First-principles data

1. Ba2SrBi2 (P-3m1): DFT (PBEsol) GH 11.26 GPa, Hill Young's modulus EH 29.61 GPa, stiffness matrix element C11 43.45 GPa, stiffness matrix element C12 24.05 GPa, stiffness matrix element C13 16.29 GPa, stiffness matrix element C33 41.33 GPa